Simulation summary

formula & space group & case & functional & effective mass of electrons [m₀] \\
\hline
AsB3O6 & C2 & +2% uniaxial strain along [001] & LDA & 1.30 \\
CSi3O8 & P3m1 & - & r2SCAN & 0.59 \\